DFT results

La$_{3}$CuN$_{3}$ (110) (space group P4/mmm)
functional: r2SCAN
specific surface energy: 0.8 J/m^2

MgZn$_{2}$O$_{3}$ (space group I$\bar{4}$m2), temperature: 300, mass of: Mg, mass: 180.9
functional: Boltzmann equation in PET-MAD, on a structure that the potential relaxed and DFT didn't, with Mg's mass set to 180.9
proportion of lattice thermal conductivity due to intermode tunnelling at 300 K (Boltzmann transport, ML interatomic potential, modified mass for one element): 0.75 %
Γ$_{4ph}$/Γ$_{total}$ of heat-carrying modes (300 K, MLIP-based BTE, modified mass for one element): 6.5 %
κ-weighted median phonon MFP at 300 K with mass substitution on one element (Boltzmann transport, ML force field): 82.7 nm
κ$_{lat}$(300 K) along the a axis from the BTE with MLIP force constants and mass substitution on one element: 32.28 W/(m·K)
lattice thermal conductivity along the b axis at 300 K from the Boltzmann transport equation using a machine-learning potential with the atomic mass of one element changed: 32.28 W/(m·K)
lattice thermal conductivity along the c axis at 300 K (BTE, machine-learning potential) with the atomic mass of one element changed: 20.62 W/(m·K)